Calculated properties

With HSE06, we obtain for •Si≡(Ge,O,Si) dangling bond near the interface of the HfO2/SiO2/Si0.75Ge0.25(001) stack with the Si0.75Ge0.25 strained to Si (0.6 Å into the Si0.75Ge0.25 from interface 1, the upper (001) face of Si0.75Ge0.25 against SiO2, total charge 0, reaction: Si-H + NH3 → Si-NH2 + H2) (remark: one path at one site in one model; an end point may not be fully relaxed; more than one step, with one saddle converged; not checked against measurements) a transition-state energy E_TS referenced to the isolated neutral passivated dangling bond and NH3(g) of 2.07 eV.